Calculated properties

LaPtI (space group P-3m1)
functional: r2SCAN+D3(BJ)
cell volume per atom: 32 Å3/atom